Q: What does PBE0-D3(BJ)//ωB97X-D3(BJ) give for the gas-phase ion-pair formation e⁻ + InMe(iPr) → InMe⁻ + iPr⁺ + e⁻ (remark: not checked against measurements)?
A: The thermochemical threshold Eth(0 K) is 7.85 eV.

Task: estimate the B2GP-PLYP-D3(BJ)//ωB97X-D3(BJ) result for the gas-phase dissociative electron attachment e⁻ + nPrCOOH → CH3CH2CH2CO2 + H⁻ (parent molecule: butyric acid) (remark: not checked against measurements).
Answer: thermochemical threshold Eth(0 K) 4.07 eV

Q: What does r2SCAN-D4//ωB97X-D3(BJ) give for dissociative ionization of gas-phase SiH₃O by electron impact to give Si(O)H₂⁺ + H + 2e⁻ (parent molecule: siloxy radical) (remark: not checked against measurements)?
A: The thermochemical threshold Eth(0 K) is 11.79 eV.

Task: estimate the CCSD(T)//ωB97X-D3(BJ) result for the gas-phase dissociative ionization e⁻ + BMe2(OEt) → BMe(OEt)⁺ + CH3 + 2 e⁻ (remark: not checked against measurements).
Answer: thermochemical threshold Eth(0 K) 9.93 eV

Task: estimate the PBE0-D3(BJ)//ωB97X-D3(BJ) result for dissociative ionization of gas-phase AsCl₂(SH) by electron impact to give AsCl(SH)⁺ + Cl + 2e⁻ (remark: not checked against measurements).
Answer: thermochemical threshold Eth(0 K) 11.13 eV

Task: estimate the ωB97M-V//ωB97X-D3(BJ) result for the gas-phase EI fragmentation pathway TaO₂Cl + e⁻ → TaO₂ + Cl⁺ + 2e⁻ (remark: not checked against measurements).
Answer: thermochemical threshold Eth(0 K) 17.64 eV

Task: estimate the PBE0-D3(BJ)//ωB97X-D3(BJ) result for dissociative electron attachment to gas-phase GeH₄ yielding GeH₃⁻ + H (remark: not checked against measurements).
Answer: thermochemical threshold Eth(0 K) 1.88 eV

Task: estimate the ωB97M-V//ωB97X-D3(BJ) result for H atom loss from gaseous GeH₂(thf) upon electron attachment to leave GeH(thf)⁻ as weakly associated fragments (thf: tetrahydrofuran) (remark: not checked against measurements).
Answer: thermochemical threshold Eth(0 K) 2.31 eV